Mg2S2Te3Zn3 (R3m) by GGA-PBEsol (remark: doubtful) → static permittivity 10.2
PdS8SrV2 (P-3) by GGA-PBEsol (remark: doubtful) → hole mass (harmonic mean over directions) 0.875 m_e
C2LuTa (R-3m) by TM → volume 12.3 Å³/atom
CsLiHfBr4Cl2 (C2) by GGA-PBEsol → energy of formation -1.79 eV/atom